CBrF3 (P21/c); r2SCAN+rVV10 shifted to the HSE06 gap; refractive index at 589 nm (at 38° from c): 1.48; refractive index at 589 nm (along b): 1.57; refractive index at 589 nm (at 15° from a): 1.58